First-principles data

We ran HSE06 on the Al<sub>Zr</sub>-F<sub>O</sub> complex in hafnium zirconate (Pc, No. 7) (ordered alloy, lowest-energy configuration for each charge state) (remark: not checked against measurements) and found that its change in formation energy at a hydrostatic volume change of -1.5% (charge 0) is -44 meV, its change in formation energy at a hydrostatic volume change of +1.5% (charge 0) is 24 meV, its change in formation energy at -2% biaxial strain in the (001) plane (charge 0) is -137 meV, its change in formation energy at +2% biaxial strain in the (001) plane (charge 0) is -24 meV, its change in formation energy at -1% strain under uniaxial stress along [100] (charge 0) is 24 meV and its change in formation energy at +1% strain under uniaxial stress along [100] (charge 0) is -40 meV. We ran HSE06 on Li on Ga's site next to Zn on Ga's site in wurtzite GaN (P63mc) (in its lowest form at each charge) (remark: the pair may not be bound; not checked against measurements) and found that its change in formation energy at a hydrostatic volume change of -1.5% (charge -3, Fermi level at the valence band top) is 89 meV, its change in formation energy at a hydrostatic volume change of +1.5% (charge -3, Fermi level at the valence band top) is -100 meV, its change in formation energy at -2% biaxial strain in the (001) plane (charge -3, Fermi level at the valence band top) is -20 meV, its change in formation energy at +2% biaxial strain in the (001) plane (charge -3, Fermi level at the valence band top) is -522 meV, its change in formation energy at -1% strain under uniaxial stress along [100] in the most favourable orientation (charge -3, Fermi level at the valence band top) is -111 meV and its change in formation energy at +1% strain under uniaxial stress along [100] in the most favourable orientation (charge -3, Fermi level at the valence band top) is -124 meV. When interstitial Ni in monoclinic HfO2 (P21/c) (in its lowest form at each charge) is calculated with HSE06 (remark: the supercell may bias an open shell's anisotropy; not checked against measurements), the change in formation energy at a hydrostatic volume change of -1.5% (charge +1, Fermi level at the valence band top) is 115 meV, the change in formation energy at a hydrostatic volume change of +1.5% (charge +1, Fermi level at the valence band top) is -122 meV, the change in formation energy at -2% biaxial strain in the (001) plane (charge +1, Fermi level at the valence band top) is 256 meV, the change in formation energy at +2% biaxial strain in the (001) plane (charge +1, Fermi level at the valence band top) is -246 meV, the change in formation energy at -1% strain under uniaxial stress along [100] (charge +1, Fermi level at the valence band top) is 56 meV and the change in formation energy at +1% strain under uniaxial stress along [100] (charge +1, Fermi level at the valence band top) is -57 meV. When Se on Si's site next to interstitial O in diamond cubic Si (Fd-3m) (in its lowest form at each charge) is calculated with HSE06, the change in formation energy at a hydrostatic volume change of -1.5% (charge +1, Fermi level at the valence band top) is 152 meV, the change in formation energy at a hydrostatic volume change of +1.5% (charge +1, Fermi level at the valence band top) is -151 meV, the change in formation energy at -2% biaxial strain in the (001) plane in the most favourable orientation (charge +1, Fermi level at the valence band top) is 272 meV, the change in formation energy at +2% biaxial strain in the (001) plane in the most favourable orientation (charge +1, Fermi level at the valence band top) is -131 meV, the change in formation energy at -1% strain under uniaxial stress along [110] in the most favourable orientation (charge +1, Fermi level at the valence band top) is 75 meV and the change in formation energy at +1% strain under uniaxial stress along [110] in the most favourable orientation (charge +1, Fermi level at the valence band top) is -94 meV.